Calculated properties

DD-PBE0 on HSE06 geometries predicts that a defect pair of a scandium-for-hafnium substitution and a carbon-for-oxygen substitution in monoclinic HfO2 (P21/c, monoclinic) (charge 0, spin 1/2, on the O site with 3 Hf at a mean 2.08 Å, about C1 symmetry, nucleus: O with 4 Hf at 2.16 to 2.24 Å, 2.64 Å from the atom with the most spin) has a ¹⁷O Fermi contact term of -13.9 MHz, an axial component of the ¹⁷O hyperfine tensor, (A∥ − A_iso)/2 of -4.79 MHz, a ¹⁷O quadrupole coupling constant of -0.97 MHz and a Voronoi atomic spin population ρ of 0.030 electrons.